According to HSE06, F₃La₆N₅ [R3̄m] has a calculated least direct gap of 1.38 eV.
According to HSE06, CuHg2InSe4 [Cm] has a calculated least direct gap of 0.24 eV.
At the HSE06 level, LaLiO₆Ti₂ [R3] shows a calculated least direct gap of 4.36 eV.
At the HSE06 level, BaO₆Ra₂Te [C2/m] shows a calculated least direct gap of 5.12 eV.